Crystal & Space group & Theory & Result & experiment \\
\hline
Cr4SiSe8 & F-43m, No. 216 & r²SCAN shifted to the HSE06 gap & RI (long-wavelength limit) 3.33; electronic dielectric constant 11.1; real refractive index (589 nm) 3.61; energy at which direct absorption first reaches 1 per micrometre 0.80 eV; calculated E_onset − E_g 0.04 eV; energy at which direct absorption first reaches 10 per micrometre 1.56 eV & - \\
triclinic cerium pentaphosphate & - & r²SCAN+U shifted to the HSE06 gap & RI (long-wavelength limit) 1.54; electronic dielectric constant 2.38; real refractive index (589 nm) 1.55; zero-frequency electronic birefringence Δn(0) 0.018; birefringence at a wavelength of 589 nm 0.018; Abbe's number 96 & - \\
C2H14Mn2N2O10P2 & P1, No. 1 & r²SCAN+U+rVV10 shifted to the HSE06 gap & RI (long-wavelength limit) 1.61; electronic dielectric constant 2.60; real refractive index (589 nm) 1.63; zero-frequency electronic birefringence Δn(0) 0.024; birefringence at a wavelength of 589 nm 0.025; Abbe's number 70 & - \\
CaGeSeO6 & P312 & r²SCAN shifted to the HSE06 gap & RI (long-wavelength limit) 1.82; electronic dielectric constant 3.33; real refractive index (589 nm) 1.85; zero-frequency electronic birefringence Δn(0) 0.054; birefringence at a wavelength of 589 nm 0.058; Abbe's number 50 & - \\
RbCl2F7 & P-1, No. 2 & r²SCAN shifted to the HSE06 gap & RI (long-wavelength limit) 1.65; electronic dielectric constant 2.72; real refractive index (589 nm) 1.68; zero-frequency electronic birefringence Δn(0) 0.312; birefringence at a wavelength of 589 nm 0.340; Abbe's number 31 & - \\
BaCu2V2O8 (barium copper vanadium oxide) & I-42d, No. 122 & r²SCAN shifted to the HSE06 gap & RI (long-wavelength limit) 2.07; electronic dielectric constant 4.27; real refractive index (589 nm) 2.13; zero-frequency electronic birefringence Δn(0) 0.008; birefringence at a wavelength of 589 nm 0.011; Abbe's number 25 & - \\
Cs2NbBr2Cl4 & I4/mmm & r²SCAN+rVV10 shifted to the HSE06 gap & RI (long-wavelength limit) 1.91; electronic dielectric constant 3.67; real refractive index (589 nm) 1.75; zero-frequency electronic birefringence Δn(0) 0.072; birefringence at a wavelength of 589 nm 0.096; energy at which direct absorption first reaches 1 per micrometre 1.69 eV & - \\
MgRh2IrO6 (magnesium rhodium iridium oxide) & R3, No. 146 & r²SCAN shifted to the HSE06 gap & RI (long-wavelength limit) 3.11; electronic dielectric constant 9.65; real refractive index (589 nm) 2.83; zero-frequency electronic birefringence Δn(0) 0.295; birefringence at a wavelength of 589 nm 0.548; energy at which direct absorption first reaches 1 per micrometre 1.81 eV & - \\
HgVO3 (mercury vanadium oxide) & P-1, No. 2 & r²SCAN+rVV10 shifted to the HSE06 gap & RI (long-wavelength limit) 2.43; electronic dielectric constant 5.92; real refractive index (589 nm) 2.59; zero-frequency electronic birefringence Δn(0) 0.356; birefringence at a wavelength of 589 nm 0.455; Abbe's number 10 & - \\
CrAsS & Pca21, No. 29 & r²SCAN shifted to the HSE06 gap & RI (long-wavelength limit) 3.50; electronic dielectric constant 12.3; real refractive index (589 nm) 4.35; zero-frequency electronic birefringence Δn(0) 0.027; birefringence at a wavelength of 589 nm 0.042; energy at which direct absorption first reaches 1 per micrometre 2.23 eV & - \\
Rb2Si3B2O10 & Fdd2, No. 43 & r²SCAN shifted to the HSE06 gap & RI (long-wavelength limit) 1.56; electronic dielectric constant 2.44; real refractive index (589 nm) 1.57; zero-frequency electronic birefringence Δn(0) 0.003; birefringence at a wavelength of 589 nm 0.004; Abbe's number 89 & - \\
C13H9FN2O4 & P21, No. 4 & r²SCAN+rVV10 shifted to the HSE06 gap & RI (long-wavelength limit) 1.73; electronic dielectric constant 3.01; real refractive index (589 nm) 1.77; zero-frequency electronic birefringence Δn(0) 0.130; birefringence at a wavelength of 589 nm 0.141; Abbe's number 27 & - \\
C12H18 & P-1, No. 2 & r²SCAN+rVV10 shifted to the HSE06 gap & RI (long-wavelength limit) 1.74; electronic dielectric constant 3.02; real refractive index (589 nm) 1.78; zero-frequency electronic birefringence Δn(0) 0.255; birefringence at a wavelength of 589 nm 0.291; Abbe's number 27 & - \\
EuFe2Cl8 & P2/c & r²SCAN+U+rVV10 shifted to the HSE06 gap & RI (long-wavelength limit) 2.14; electronic dielectric constant 4.60; real refractive index (589 nm) 1.34; zero-frequency electronic birefringence Δn(0) 0.429; birefringence at a wavelength of 589 nm 0.671; energy at which direct absorption first reaches 1 per micrometre 1.19 eV & - \\
Cs2AuVS4 (cesium gold vanadium sulfide) & Fddd, No. 70 & r²SCAN+rVV10 shifted to the HSE06 gap & RI (long-wavelength limit) 2.34; electronic dielectric constant 5.49; real refractive index (589 nm) 2.88; zero-frequency electronic birefringence Δn(0) 0.220; birefringence at a wavelength of 589 nm 0.517; energy at which direct absorption first reaches 1 per micrometre 2.09 eV & - \\
Tl5CoCl8 & I-4m2 & r²SCAN+U+rVV10 shifted to the HSE06 gap & RI (long-wavelength limit) 2.07; electronic dielectric constant 4.29; real refractive index (589 nm) 1.93; zero-frequency electronic birefringence Δn(0) 0.043; birefringence at a wavelength of 589 nm 0.221; energy at which direct absorption first reaches 1 per micrometre 1.23 eV & - \\
FeRu2(CO)6Cl6·8H2O & P-1 & r²SCAN+U+rVV10 shifted to the HSE06 gap & RI (long-wavelength limit) 1.77; electronic dielectric constant 3.13; real refractive index (589 nm) 1.81; zero-frequency electronic birefringence Δn(0) 0.058; birefringence at a wavelength of 589 nm 0.070; Abbe's number 25 & - \\
Fr2CrS2 (francium chromium sulfide) & Ibam, No. 72 & r²SCAN+rVV10 shifted to the HSE06 gap & RI (long-wavelength limit) 2.06; electronic dielectric constant 4.23; real refractive index (589 nm) 2.19; zero-frequency electronic birefringence Δn(0) 0.112; birefringence at a wavelength of 589 nm 0.128; energy at which direct absorption first reaches 1 per micrometre 2.36 eV & - \\
TlSbB2O6 & Cc & r²SCAN shifted to the HSE06 gap & RI (long-wavelength limit) 1.85; electronic dielectric constant 3.43; real refractive index (589 nm) 1.89; zero-frequency electronic birefringence Δn(0) 0.058; birefringence at a wavelength of 589 nm 0.060; Abbe's number 36 & - \\
Na3LiCrSbO6 & C2, No. 5 & r²SCAN+U shifted to the HSE06 gap & RI (long-wavelength limit) 1.81; electronic dielectric constant 3.29; real refractive index (589 nm) 1.84; zero-frequency electronic birefringence Δn(0) 0.086; birefringence at a wavelength of 589 nm 0.095; Abbe's number 38 & - \\
C20H40N4P2 & P-1 & r²SCAN+rVV10 shifted to the HSE06 gap & RI (long-wavelength limit) 1.69; electronic dielectric constant 2.86; real refractive index (589 nm) 1.73; zero-frequency electronic birefringence Δn(0) 0.083; birefringence at a wavelength of 589 nm 0.101; Abbe's number 25 & - \\
CaAgCl3 & C2/m & r²SCAN+rVV10 shifted to the HSE06 gap & RI (long-wavelength limit) 1.77; electronic dielectric constant 3.13; real refractive index (589 nm) 1.80; zero-frequency electronic birefringence Δn(0) 0.028; birefringence at a wavelength of 589 nm 0.029; Abbe's number 37 & - \\
C14H12Cl4Sn & C2/c, No. 15 & r²SCAN+rVV10 shifted to the HSE06 gap & RI (long-wavelength limit) 1.87; electronic dielectric constant 3.50; real refractive index (589 nm) 1.94; zero-frequency electronic birefringence Δn(0) 0.137; birefringence at a wavelength of 589 nm 0.191; Abbe's number 17 & - \\
Cu2MgTiSe4 (copper magnesium titanium selenide) & I-42m, No. 121 & r²SCAN shifted to the HSE06 gap & RI (long-wavelength limit) 2.86; electronic dielectric constant 8.18; real refractive index (589 nm) 3.67; zero-frequency electronic birefringence Δn(0) 0.244; birefringence at a wavelength of 589 nm 0.632; energy at which direct absorption first reaches 1 per micrometre 1.84 eV & - \\
KNiScCl6 (potassium nickel scandium chloride) & P312, No. 149 & r²SCAN+U+rVV10 shifted to the HSE06 gap & RI (long-wavelength limit) 1.74; electronic dielectric constant 3.03; real refractive index (589 nm) 1.77; zero-frequency electronic birefringence Δn(0) 0.030; birefringence at a wavelength of 589 nm 0.035; Abbe's number 32 & - \\
Cs3Y3HfS8 (cesium yttrium hafnium sulfide) & R-3m, No. 166 & r²SCAN+rVV10 shifted to the HSE06 gap & RI (long-wavelength limit) 2.18; electronic dielectric constant 4.77; real refractive index (589 nm) 2.30; zero-frequency electronic birefringence Δn(0) 0.092; birefringence at a wavelength of 589 nm 0.122; Abbe's number 13 & - \\
SbNSe & P21/c, No. 14 & r²SCAN+rVV10 shifted to the HSE06 gap & RI (long-wavelength limit) 2.46; electronic dielectric constant 6.05; real refractive index (589 nm) 2.94; zero-frequency electronic birefringence Δn(0) 0.428; birefringence at a wavelength of 589 nm 0.941; energy at which direct absorption first reaches 1 per micrometre 2.16 eV & - \\
VO2 (vanadium dioxide) & Pnma, No. 62 & r²SCAN+U shifted to the HSE06 gap & RI (long-wavelength limit) 2.11; electronic dielectric constant 4.47; real refractive index (589 nm) 2.30; zero-frequency electronic birefringence Δn(0) 0.252; birefringence at a wavelength of 589 nm 0.412; energy at which direct absorption first reaches 1 per micrometre 2.53 eV & VO2 (P21/c): refractive index = 2.76 (at 3400 nm), electronic permittivity = 9.7 \\
Ba2CeCdS5 (barium cerium cadmium sulfide) & Cmc21, No. 36 & r²SCAN+rVV10 shifted to the HSE06 gap & RI (long-wavelength limit) 2.40; electronic dielectric constant 5.74; real refractive index (589 nm) 2.63; zero-frequency electronic birefringence Δn(0) 0.110; birefringence at a wavelength of 589 nm 0.185; energy at which direct absorption first reaches 1 per micrometre 2.36 eV & - \\
TiP2S6 & Fdd2, No. 43 & r²SCAN+rVV10 shifted to the HSE06 gap & RI (long-wavelength limit) 2.48; electronic dielectric constant 6.14; real refractive index (589 nm) 2.86; zero-frequency electronic birefringence Δn(0) 0.287; birefringence at a wavelength of 589 nm 0.520; energy at which direct absorption first reaches 1 per micrometre 2.36 eV & - \\
Ba4SrO5 & I4/m & r²SCAN shifted to the HSE06 gap & RI (long-wavelength limit) 1.91; electronic dielectric constant 3.64; real refractive index (589 nm) 1.95; zero-frequency electronic birefringence Δn(0) 0.003; birefringence at a wavelength of 589 nm 0.003; Abbe's number 28 & - \\
Al2Si2O5(OH)4 & Cc, No. 9 & r²SCAN+rVV10 shifted to the HSE06 gap & RI (long-wavelength limit) 1.55; electronic dielectric constant 2.41; real refractive index (589 nm) 1.56; zero-frequency electronic birefringence Δn(0) 0.019; birefringence at a wavelength of 589 nm 0.020; Abbe's number 90 & refractive index = 1.562 (dickite, at 589 nm, mean index, oriented aggregate), size of the birefringence = 0.006 (nacrite) \\